Calculated properties

atomic hydrogen occupying a subsurface interstice of silicon/titanium-terminated TiSi(210), axes b < c < a, the most weakly bound atom of an adsorbed layer of 10.3 H atoms/nm² (10 per cell), with the others left on the surface, most stable site 2.15 to 4.3 Å deep by rev-vdW-DF2 (remark: this method missed its lab check on pure metals) -> ΔE relative to on-surface H 0.13 eV